DFT results

CoPdSi (P4/nmm) by MS-B86bl → cell volume per atom 13 Å³/atom
monoclinic Ga4NP2As (Cm), uniaxially strained by +3% along [001] by SOGGA → cell volume per atom 18 Å³/atom
monoclinic K2AuCuTe2 (C2/m) by PBEsol+D3(BJ) → cell volume per atom 31 Å³/atom
tetragonal CaFeC (P4/nmm) by PET-OMat-S (machine-learned potential) → cell volume per atom 16 Å³/atom
monoclinic NaBiZr2O6 (C2/m) by r²SCAN → cell volume per atom 17 Å³/atom
tetragonal NbPd9Au2 (I4/mmm) by PBEsol → cell volume per atom 15 Å³/atom
YCr4Cu3O12 (Im-3) by PBEsol → cell volume per atom 9 Å³/atom
RbKCuP (P21/m) by PBEsol → cell volume per atom 27 Å³/atom
monoclinic Ba2SrPbTe4 (P2/m) by PET-OMat-S (machine-learned potential) → cell volume per atom 41 Å³/atom
orthorhombic In2SSe2 (Immm) by PBEsol → cell volume per atom 25 Å³/atom
cubic Cu7Ag (Fm-3m) by GFN1-xTB (tight binding) → cell volume per atom 15 Å³/atom
Li2HgSnS2Te2 (C2) by PET-OMAD-S+D3(BJ) (machine-learned potential) → cell volume per atom 25 Å³/atom